First-principles data

Within r²SCAN ΔSCF on r²SCAN+rVV10 geometries, a surface Co atom (bonded to 9 Co, and to O of the adsorbate; 0.1 Å above the adsorbate-free surface's top heavy atom; one of 2 alike) beside the adsorbed product of the step H2O → OH* + H* (H2O dissociates at a bond to H) on bare Co(0001) (coverage 1.19 per nm²) (remark: its calibration, in a metal, may not carry over; the product may have lower forms; about the mean of a spin-split line) is found to have a Co 2p3/2 binding energy (referenced to the Fermi level, calibrated to one measured line) of 778.34 eV.